First-principles data

trigonal hafnium platinum germanide Hf6PtGe2 [P31m], Au replacing Pt (AuPt), 1 in 6
functional: DFT (LDA)
density of states within about 0.4 eV of the Fermi level: 0.880 states/eV per atom

(110) cubic CsLiO4Se surface [F-43m], 5.8 Å film
functional: DFT (r2SCAN)
electron affinity: 0.95 eV

Heusler FeCo2Ge [Fm-3m], Zn substituting for Co, 1 in 16
functional: DFT (PBEsol)
remark: doubtful
spin polarisation near the Fermi level: -64.79 %

(110) tetragonal intermetallic Ca3MgIn4 surface [P4/mmm], 10.5 Å film
functional: DFT (PBEsol)
remark: doubtful: the cells may differ in a second way, such as a distortion that only some of them made, so their differences needn't come from the stated change
work function: 3.24 eV

Ti7CN6 [C2/m], neutral N vacancy (site 2 of 3), 42-atom cell, from the pure elements
functional: r²SCAN+rVV10
formation energy: 3.18 eV

BaPdAgSn2 [Cmme], Au substituting for Pd, 1 in 6
functional: HISS
density of states within about 0.4 eV of the Fermi level: 0.396 states/eV per atom

tetragonal strontium lead oxide SrPbO2 [P4/mmm]
functional: DFT (r2SCAN)
energy of mixing from SrO and PbO in the Fm-3m structure: -43.63 meV/atom

monoclinic HfS2Se2Zr [Cm], atomically thin sheet, 2 layers
functional: HSE06+D3
remark: doubtful
electron affinity: 4.96 eV